[r2SCAN+rVV10] parallel bilayer of InSe with its upper layer shifted 5/12 of the cell's long diagonal from AbbA AbbA stacking, at +4% biaxial strain, sites lettered from the bottom, anions in capitals, AbbA BccB is at 1/3 (remark: not checked against measurements): relative energy with respect to AbbA BccB stacking = 14.65 meV per unit cell, interlayer distance between facing atomic planes = 3.115 Å, dipole potential step (upper vacuum relative to lower vacuum) = 18.4 mV